DFT results

- BaAu4Bi2 [R-3m], -2% biaxial strain in the (0001) plane: DFT (PBE) density of states N(E) averaged over approximately EF ± 0.2 eV 0.365 states/eV per atom, elastic strain energy 5.203 meV atom⁻¹, average in-plane stress (σxx + σyy)/2 (tensile > 0) -1.328 GPa
- SrLaGaO4 (strontium lanthanum gallate) [I4mm], +0.75% (110) biaxial strain: DFT (PBEsol) ε⊥ (normal to the (110) plane) -0.616 %
- ZnHg4S5 [R3m], -2.4% (10-10) biaxial strain: Stillinger-Weber (force field) elastic strain energy 10.18 meV atom⁻¹, average in-plane stress (σxx + σyy)/2 (tensile > 0) -2.886 GPa
- Ti6HfC7 [R-3m]: PET-OMat-S (machine-learned potential) bulk elastic modulus 239 GPa
- SnGe10Si [Pm]: DFT-LDA E_form 0.0 eV atom⁻¹
- FeBi2ScO6 [R3], +1.2% (0001) biaxial strain: DFT (PBEsol) largest single-site spin moment (m_max) 3.938 μ_B, elastic strain energy 3.074 meV atom⁻¹, average in-plane stress (σxx + σyy)/2 (tensile > 0) 3.389 GPa
- Na2H2OS [Pm]: vdW-DF-C09 average volume per atom 14 Å³/atom
- ZnHgCd2S4 [P3m1], -0.8% (0001) biaxial strain: HSE06@PBE calculated direct band gap 1.567 eV
- MoNbS2Se2 [P-6m2]: GFN1-xTB (tight binding) (remark: without LO-TO splitting) highest phonon wavenumber at q = 0 (without LO–TO splitting) 380 cm-1
- GaBNP [P3m1]: DFT-LDA (remark: without LO-TO splitting) highest phonon wavenumber at q = 0 (without LO–TO splitting) 928 cm-1
- Mo2W2S7Se, free-standing 2D crystal, under an in-plane biaxial strain of +0.5%: HSE06 hybrid DFT calculated direct band gap 2.147 eV
- MgPbS2 [Pmmn], -1% uniaxial strain along [100]: MACE-MPA-0 (machine-learned potential) average volume per atom 22 Å³/atom
- SnIn3 [Cmmm], -1.5% (010) biaxial strain: DFT-LDA (remark: without LO-TO splitting) highest phonon wavenumber at q = 0 (without LO–TO splitting) 123 cm-1
- Hf2RhGa [Pmmm]: DFT (PBE) calculated VBM–CBM gap 0.0 eV
- VWS2Te2 [P3m1], (0001) biaxial strain, ε∥ = +4.5%, ε⊥ = 0: r2SCAN+rVV10 (remark: doubtful: it includes the strain energy of another functional's geometry) elastic strain energy 13.03 meV atom⁻¹
- LiMoTa2 [Fm-3m]: DFT (PBE) E_form 0.2 eV atom⁻¹
- Cd4SSe2Te [Pm], (010) biaxial strain, ε∥ = +2.25%, ε⊥ = 0: DFT (PBEsol) (remark: doubtful) elastic strain energy 9.668 meV atom⁻¹
- cubic lanthanum oxide, (111) biaxial strain, ε∥ = +2.4%, ε⊥ = 0: HSE06@PBE calculated direct band gap 5.231 eV; vs observed: La2O3 (C-form, Ia-3): optical gap = 5.6 eV (film, onset of strong absorption, UV absorption edge)
- TiZrBa2O6 [P4mm], P4mm starting geometry: DFT (PBEsol) E_form -3.3 eV atom⁻¹
- CdS (cadmium sulfide) [P-6m2]: optB88-vdW E_form -0.5 eV atom⁻¹; vs observed: CdS (hexagonal, P63mc): formation enthalpy = -149.4 kJ/mol (298 K)
- CdCuNiTi [P4mm], at the lattice parameters of TiNiCuZn: PW91 density of states N(E) averaged over approximately EF ± 0.2 eV 0.480 states/eV per atom, average Fermi velocity 3.847 10⁵ m/s
- HfMoO5 [C2/m], -2.4% uniaxial strain along [100], other dimensions held: HSE06@PBE calculated direct band gap 3.607 eV
- ScLaBr4Cl2 [Pm], uniaxial strain ∥ [001]: -1.5%: PET-OMat-S+D3(BJ) (machine-learned potential) elastic strain energy 1.568 meV atom⁻¹, uniaxial stress (tension positive) -0.032 GPa
- K3Ba [Fm-3m]: PW91 average volume per atom 70 Å³/atom
- Mo2Hf2C3 [R3m], +3% (11-20) biaxial strain: PW91 density of states N(E) averaged over approximately EF ± 0.2 eV 0.618 states/eV per atom
- WTaSSe3 [P3m1], uniaxial strain ∥ [11-20]: -1%: PBE+D3(BJ) average lateral strain 0.177 %
- TiZrN2 [P4/mmm], at p = 1.5 GPa: r2SCAN meta-GGA lowest q = 0 optical phonon frequency ν_opt (minus sign if imaginary) 226.7 cm-1
- MoWO6, free-standing 2D crystal, under an in-plane biaxial strain of -0.75%: PET-OMat-S (machine-learned potential) elastic strain energy 1.472 meV atom⁻¹, mean in-plane stress (σxx + σyy)/2 (negative in compression) -1.770 N/m
- TaNbCN [P-6m2], +1% biaxial strain in the (0001) plane: DFT-LDA density of states N(E) averaged over approximately EF ± 0.2 eV 0.502 states/eV per atom
- AlGaN2 [P3m1], +1% (0001) biaxial strain: PET-MAD-S 1.6 (machine-learned potential) average volume per atom 11 Å³/atom
- Al4As3Sb [R3m], at p = 2 GPa: DFT (PBE) (remark: without LO-TO splitting) highest phonon wavenumber at q = 0 (without LO–TO splitting) 379 cm-1
- Rb2PdI6 (rubidium hexaiodopalladate) [Fm-3m]: r2SCAN meta-GGA bulk elastic modulus 12 GPa